Pt (Fm-3m), S trapped at a vacancy, vacancies in equilibrium, under 1 bar of S2, if no compound forms by r2SCAN+rVV10 on rescaled r2SCAN geometries (remark: not checked against measurements; run without spin, though r2SCAN would give the crystal moments) -> log10 of the solubility in S atoms per host atom (100 °C) -9.7, log10 of the solubility in S atoms per host atom (400 °C) -7.1, log10 of the solubility in S atoms per host atom (800 °C) -5.8